ZnCdBi₄Se₈ (C2) by PBEsol => mean distance from the Bi site to its 4 nearest neighbours 2.894 Å
InGa₃TeSe₃ (P3m1), +0.75% biaxial strain in the (0001) plane by r2SCAN+rVV10 => lowest optical phonon at the zone centre (negative if imaginary) 17.84 cm⁻¹